With HSE06 hybrid DFT, we obtain for orthorhombic CuGeO3 (Pmma) (structure relaxed at the r²SCAN level) (remark: on the structure from r²SCAN) a high-frequency dielectric constant ε_∞ of 3.38. Measurements on it find an electronic permittivity of 3 (along y). Calculations on LiBH4 (Pnma) with HSE06 hybrid DFT yield a cell volume per atom of 8.7 Å³ per atom.